Li2LaTcN4 in No. 31 by r2SCAN shifted to the HSE06 gap -> refractive index at 589 nm (along a) 3.05, refractive index at 589 nm (along b) 2.83, refractive index at 589 nm (along c) 2.86